With r2SCAN with HSE06 band edges, we obtain for the Yb/Ga2AsP (110) metal-semiconductor junction (remark: this method failed a lab check: a barrier's change between two contacts on one III–V crystal; this method failed a lab check: a barrier's change between two nitrides or other such compounds on Si or Ge) a φBn of 1.03 eV and a φBp of 0.773 eV.
With r2SCAN+rVV10 with HSE06 band edges, we obtain for a vertical HfSSe/MoS2 heterostructure of monolayers (remark: this method failed a lab check: barrier for holes) an Ev(MoS2) - Ev(HfSSe) of -0.0412 eV.
Calculations on a K2S3 (110) (Cmc21)/ZnSb (001) (Pbca) stack with r2SCAN+rVV10 with HSE06 band edges yield an Ev(K2S3) - Ev(ZnSb) of -1.32 eV.
Calculations on the Ag (111) (Fm-3m)/BaCu2O2 (100) (I41/amd) contact with r2SCAN+rVV10 with HSE06 band edges (remark: this method failed a lab check: a barrier's change between two metals on one substrate) yield a φBn of 1.30 eV and a φBp of 1.29 eV.
Calculations on Fm-3m Ag(111) on Cmce BaSiN2(010) with r2SCAN+rVV10 with HSE06 band edges (remark: this method failed a lab check: a barrier's change between two metals on one substrate) yield a φBn of 3.69 eV and a φBp of 0.452 eV.
Calculations on a film of RbHoO2 (0001) (R-3m) on Cu2O (111) (Pn-3m) with r2SCAN+rVV10 yield a work of separation of 0.376 J/m2, a shortest interatomic distance across the interface of 3.01 Å and an interfacial dipole of -2.69 eV.
Calculations on a film of KLaO2 (10-14) (R-3m) on AlP (110) (F-43m) with r2SCAN+rVV10 yield a work of separation of 0.969 J/m2, a shortest interatomic distance across the interface of 1.78 Å and an interfacial dipole of -3.21 eV.
With r2SCAN+rVV10, we obtain for I41/amd CaCrO4(101) on I4/mmm Ba2SnO4(001) a work of separation of 0.831 J/m2, a shortest interatomic distance across the interface of 2.19 Å and an interfacial dipole of 0.182 eV.